Task: estimate the r²SCAN result for Al2In3AsSb4 (space group R3m) (P = 1 GPa) (remark: without LO-TO splitting).
Answer: maximum zone-center phonon frequency (no LO-TO splitting) 356 cm⁻¹